rev-vdW-DF2 run on N2H4 on Ir(211) with 1.6 hfac nm⁻² preadsorbed, 1.82 nm² cell, hfac: hexafluoroacetylacetonate finished: shortest bond from adsorbate N to surface Ir = 2.16 Å, N-H bond length within the adsorbate = 1.03 Å, N-N bond length within the adsorbate = 1.48 Å